| compound | method | electron effective mass [m_e] |
|---|---|---|
| NaCl-type LiH | GGA-PBEsol | 0.27 |